Computed values

In₂AlP₂As in P3m1 by r²SCAN+D3(BJ) -> calculated smallest direct gap 1.284 eV
Pt₅Au₃ in I4/mmm, neutral Vac_Au defect (next to 4 Au and 8 Pt), 32-site supercell by PBE -> mean outward shift of the defect site's first shell of neighbours -0.063 Å, largest shift of a host atom 0.113 Å
potassium lutetium tetrafluoride in R3̄m by revPBE (remark: doubtful: it includes the strain energy of another functional's geometry) -> energy of formation -3.64 eV/atom
3R-calcium disilicide in R3̄m by PET-OMat-S (machine-learned potential) -> energy of formation -0.37 eV/atom; vs expt.: CaSi2 (C12, R-3m): formation enthalpy -151 kJ/mol (298 K)
pyrochlore Ir₂Pb₂O₇, neutral Vac_Ir defect, 44-atom supercell, referenced to the pure elements by LDA (remark: doubtful: it includes the strain energy of another functional's geometry) -> defect formation energy 5.78 eV
WTiO₄ in Cmmm, (010) slab, 10.3 Å thin film by r2SCAN -> surface energy 1.02 J/m2
zinc germanium nitride in P3m1, (112̄0) slab, 8.0 Å thin film by PBE (remark: doubtful: the gap is so narrow that the bands may be crossed or inverted) -> calculated band gap 0.07 eV; vs expt.: bulk ZnGeN2 (orthorhombic, Pna21): band gap 3.3 eV
T2-MgAl2C2 in P-3m1, (10-11) surface, 5.2 Å film by HSE06@PBE -> calculated smallest direct gap 2.273 eV